First-principles data

Compound, Space group, Case, Functional, Result
Pt, Fm-3m, "Sb on Pt's site at the 1/2⟨110⟩ 60° dislocation, Burgers vector 1/2⟨110⟩, line along ⟨110⟩, glide plane (111), one defect per 8.3 Å of line", PBEsol, shortest bond length of Sb at the dislocation core 2.66 angstrom; Löwdin charge on Sb at the dislocation core 0.12 e; lowest-energy site to core center distance 2.2 angstrom; excess Voronoi volume of its most stable site in the clean dislocation core 7.7 %
InP, F4̄3m, "Sb substituting for P at the In core of a 90° Shockley partial, Burgers vector 1/6⟨112⟩, line along ⟨110⟩, glide plane (111), core structure: glide set, with the double-period reconstruction, one defect per 16.7 Å of line", r²SCAN, "distance between antimony and its closest atom in the bulk, charge 0 2.75 angstrom; Lowdin charge of Sb, bulk defect in charge state 0 -0.02 e; ΔV_rel (bulk, q = 0) 16.2 Å^3"
Nb, Im3̄m, "antimony replacing niobium at the pure screw (1/2)⟨111⟩ dislocation, slip vector 1/2⟨111⟩, line sense along ⟨111⟩, one defect per 8.5 Å of dislocation length", PBEsol, distance between Sb and its closest neighboring atom in the bulk 2.86 angstrom; Löwdin charge of Sb in the bulk -0.01 e